First-principles data

* Be$_2$P$_2$Ra (#139), (100) facet, 5.6 Å thick: DFT-r2SCAN E$_{surf}$ 0.93 J/m^2
* CsICl6 (R-3m), (11-20) surface, 20.0 Å film: WC (remark: doubtful: it includes the strain energy of another functional's geometry) E$_{surf}$ 0.01 J/m^2
* BiCsLiTl (#160), (11$\bar{2}$0) facet, 9.8 Å thick: PET-MAD-S 1.6 (machine-learned potential) E$_{surf}$ 0.34 J/m^2
* HfO$_3$Pb (#148), (11$\bar{2}$0) facet, 5.6 Å thick: vdW-DF2 (remark: doubtful: it includes the strain energy of another functional's geometry) E$_{surf}$ 0.86 J/m^2